Simulation summary

crystal	symmetry	case	functional	remark	initial-state shift in Zr 3d core-electron binding energy (ΔCEBE) from its perfect-crystal value, for a single atom 3.4 Å from the defect center [eV]
ordered Hf₀.₅Zr₀.₅O₂	Pc, no. 7	Sr_Hf-Ti_Hf associate, polar o-phase, (001) planes stacked Hf/Zr/Hf/Zr, q = -2	r2SCAN	such values missed their lab check, which had only other elements	-0.63